DFT results

clean Mo(110) surface, surface Mo atom (bonded to H and 10 Mo, and to C of the adsorbate; level with the adsorbate-free surface's top heavy atom; one of 3 alike) beside intact adsorbed Mo(C6H6)2, adsorption density 0.89 nm⁻²; PBEsol ΔSCF on r²SCAN+rVV10 geometries (remark: its lab check passed, but had no case like this; partly dissociated, with a bond stretched by over 18%; at best metastable, as a reacted form is lower); Mo 3d5/2 binding energy (referenced to the Fermi level, calibrated to one measured line): 227.69 eV; ΔE$_B$(Mo 3d5/2) relative to the substrate line: -0.21 eV